Calculations on Gd3Cu2Ge4 (space group C2/m) with r2SCAN yield a Bader partial charge averaged over Gd sites of 1.56 e, a Bader partial charge averaged over Cu sites of -0.49 e and a Bader partial charge averaged over Ge sites of -0.93 e.